Computed values

Cu11Mg4SbSn4Te20 in I-42m was studied in r²SCAN+rVV10, where its bulk modulus K equals 51 GPa.
Within DFT-PBEsol, Ga2Hf6Lu4N5 (2 0 -1) in C2/m is found to have an E_surf of 1.92 J/m2.
Li3Mg2NbS8Zn2 in P-4 was studied in SCAN, where its calculated minimum vertical gap between the valence and conduction bands equals 1.37 eV.
Within r²SCAN+rVV10, Hf2InLiS6 in I4_1/amd is found to have a volume of 21.9 Å³/atom.
AlCMn3 in Pm-3m (compare: mixture) was studied in DFT-PBEsol, where its PBEsol equilibrium volume equals 10.57 Å³/atom, its formation energy calculated with the PBEsol functional equals -0.178 eV per atom and its maximum atomic moment m_max at the PBEsol level equals 1.15 μB.
La2MgNi2 in P4/mbm was studied in DFT-r2SCAN, where its magnetization M equals 0.00 μ_B/atom.
AlBr3La2Y in P4/mmm was studied in vdW-DF2, where its formation energy from the elements equals -1.33 eV per atom.
Within r²SCAN+U, Rb16PbTi15O40 in Cm is found to have a calculated band gap of 3.14 eV.
AsOYZn in P6_3mc was studied in r²SCAN+rVV10, where its magnetization M equals 0.00 μ_B/atom.
Within DFT-r2SCAN, O3TaTi2 (10-11) in P-62m is found to have a workfunction of 3.63 eV.
The (111) surface of CsGaF3 in Fm-3m (another cut) was studied in r²SCAN+rVV10 (remark: perhaps lowered by a distortion), where its E_surf equals 0.57 J/m2.
As7Te2Zn12 (1 0 -1) in P1 was studied in DFT-r2SCAN, where its E_surf equals 0.45 J/m2.
Pd2AlO6 in Cmmm was studied in DFT-r2SCAN, where its volume equals 10.1 Å³/atom.
Within DFT-r2SCAN, kappa-Mo4O3Zr9 (11-20) is found to have an E_surf of 2.01 J/m2.
The (001) surface of Mg5Bi2Te2 in P42/nmc was studied in r²SCAN+rVV10 (remark: perhaps lowered by a distortion), where its E_surf equals 0.84 J/m2.
IrNi (0 1 0) in Pnma was studied in DFT-r2SCAN, where its workfunction equals 5.33 eV.